With r2SCAN, we obtain for Br_i in tungsten [No. 229] (lowest-energy site, Br coordinated by 5 W, host W pushed off lattice sites) (remark: rough, from a coarse k-mesh) a relaxation volume of 25.0 Å³.